Calculated properties

crystal & space group & system & theory & remark & result \\
\hline
H$_2$ on EtCp-precovered Ru(0001) (1.3 EtCp/nm²) & - & slab area 1.59 × 10⁻¹⁴ cm² per cell & r²SCAN+rVV10//rev-vdW-DF2 & the same calculation in rev-vdW-DF2 missed its lab check on clean surfaces; an adsorbed state may be short-lived; it may split as it lands; the clean surface's cell may differ in width & change in E$_{ads}$ with respect to the pristine surface (positive = less strongly bound) 0.03 eV \\
H-free a-SiO_xC_y with 9 at.% C (cell composition Si$_{42}$C$_{10}$O$_{64}$) & - & one Cl2 molecule, passing through a ring of 7 Si and 7 O at one periodic cell's bottleneck, centred 2.24 Å from the nearest atom of the undisturbed structure, closest contact 2.63 Å between Cl of the gas and O of the glass & PBE0-D3(BJ) on r²SCAN+rVV10 geometries & not checked against measurements; the glass is a bond-switching model; for the intact gas, which may also react with the glass & activation energy of permeability (peak of the lowest-barrier path across the glass, gas-phase reference) 1.80 eV; overall diffusion barrier along the optimal minimum-energy path (MEP) through the glass, referenced to the lowest-energy site 2.41 eV \\
aluminum phosphide & F$\bar{4}$3m & interstitial Cu at the intrinsic stacking fault on (111), defect charge of +1 & HSE06 on r²SCAN geometries (VASP) & not checked against measurements; uncertain by about 0.005 eV from the potential step across the fault & minimum segregation energy over sites in the planar fault, for the side of the polar fault on which the defect has the lower energy, negative if bound to the fault 0.262 eV; minimum segregation energy over sites near the planar fault, for the side of the polar fault on which the defect has the lower energy, negative if bound to the fault -0.003 eV \\
melt-quenched amorphous InGaZnO$_4$ (quench rate 270 K/ps) & - & O atom (bonded to 3 In at 2.01 to 2.08 Å), non-defective cell, melt-quench realization 2 & r²SCAN & such values missed their lab check; a learned potential made the glass & C_Q (e²qQ/h) of ¹⁷O 5.61 MHz; asymmetry η$_Q$ of the quadrupole coupling tensor 0.60 \\
the reaction CH3CH2C(O)CCHC* → CH3CHC(O)CCHC* + H* on Mo(110) & - & - & harmonic transition-state theory on r²SCAN+rVV10//rev-vdW-DF2 & the same calculation in rev-vdW-DF2 missed its lab check on barriers & log10 of the forward rate constant in s⁻¹ at 200 °C 6.2; log10 of the forward rate constant in s⁻¹ at 300 °C 7.3; log10 of the forward rate constant in s⁻¹ at 400 °C 8.1; log₁₀(k_−1/s⁻¹), reverse step, per site with θ = 1 for each reacting adsorbate, T = 300 °C 4.8 \\
free-standing (0001) film of 6 cation layers cut from layered hexagonal (P63/mmc) ZnO & - & indices defined for lattice constants 3.4, 3.4, 4.4 Å, nothing adsorbed & r²SCAN+rVV10 & not checked against measurements; the k-mesh can miss a band edge & ionisation energy I (mean of top and bottom faces) 5.76 eV; χ (mean of both faces) 4.14 eV; computed band gap (counting any surface states) 1.63 eV \\
alpha-quartz SiO2 & P3221 & interstitial Ag, charge 0, spin 1/2, about C2 symmetry, nucleus: Ag with 4 O at 2.36 to 2.58 Å and 1 Si at 2.46 Å, part of the defect and with the most spin & r²SCAN on HSE06 geometries & transition-metal guests' couplings missed their lab check; this charge is never the stable one; the orbital term is left out, and may be large & anisotropic ¹⁰⁷Ag hyperfine constant b (A$_∥$ = a + 2b) -6.72 MHz \\
gaseous P(NH2) & - & name: amidophosphorus & ωB97X-D3(BJ) & a ground state's spin is unsure & vibrational zero-point energy 0.674 eV \\
baddeleyite-type hafnium oxide & - & complex of an O vacancy and Nb replacing Hf, O site in a shell of 3 Hf, mean radius 2.08 Å, charge states +2 and +1 with net moments of 1 μB and 0 μB respectively & DD-r²SCAN & - & (2+/1+) defect level above the top of the valence band 4.03 eV; (2+/1+) defect level below the bottom of the conduction band 2.55 eV \\
scission of SiH$_2$I* into SiHI* and H* on the (011) face of IrSi terminated by Si (axes b < a < c) & - & - & RPBE//rev-vdW-DF2 & - & forward activation barrier from the adsorbed reactant 0.22 eV \\
Ga$_2$O$_3$ with an amorphous structure & - & O atom (bonded to 3 Ga at 1.84 to 2.01 Å) (the lower in coupling of 2 such), non-defective cell, melt-quench realization 3 & r²SCAN & such values missed their lab check; a learned potential made the glass & C_Q (e²qQ/h) of ¹⁷O 5.06 MHz; asymmetry η$_Q$ of the quadrupole coupling tensor 0.45 \\
otherwise clean Si(001)-2×1 & - & band of the Ge-H stretch of GeH bonded to three Si (one mode per cell) at the reacting site before the step H* + H* → H2(g) (at the two atoms of one dimer (Si-H and Ge-H)), 2.4 nm² cell & r²SCAN+rVV10 & not checked against measurements; this method's intensities are noisy on Si and Ge, and weak ones by twofold or more & absolute IR intensity A per cell (E-field perpendicular to the surface) 18 km/mol \\